Calculated properties

crystal	case	method	nearest-neighbor Br-Ga distance (charge state +2) [Å]	magnitude of the Br displacement from its lattice site for defect charge +2 [Å]	nearest-neighbor Br-Ga distance (charge state +1) [Å]	magnitude of the Br displacement from its lattice site for defect charge +1 [Å]
beta-gallium sesquioxide	Br dopant on an O site (BrO), Wyckoff position 4i, 3-fold coordinated by Ga, average bond length 1.91 Å	r²SCAN	2.49	0.50	2.44	0.44